We ran PBE on BiAsO4 [I41/a] (+2% biaxial strain in the (001) plane, other dimensions held) and found that its nearest-neighbor distance averaged over all atoms is 1.869 Å, its shortest bond length from Bi to its first coordination sphere is 2.488 Å and its longest Bi–neighbour distance in the first coordination sphere is 2.564 Å.